DFT results

1. a free-standing (001) film of 6 cation layers cut from antipolar orthorhombic (Pbca) Hf0.5Zr0.5O2, indexed on a 10.0 × 5.2 × 5.1 Å cell, Hf and Zr in alternate planes, at -1.5% biaxial strain, bare: r2SCAN+rVV10 (remark: not checked against measurements) in-plane stress along the cell's 5.16 Å edge (of the equally strained bulk crystal, positive if tensile) -8.44 GPa, in-plane stress perpendicular to the cell's 5.16 Å edge (of the equally strained bulk crystal, positive if tensile) -7.07 GPa, in-plane shear stress magnitude along the cell's 5.16 Å edge (of the equally strained bulk crystal) 0.01 GPa, surface stress along the cell's 5.16 Å edge (positive if tensile) -0.69 N/m, surface stress perpendicular to the cell's 5.16 Å edge (positive if tensile) 2.29 N/m, magnitude of the shear surface stress along the cell's 5.16 Å edge 0.01 N/m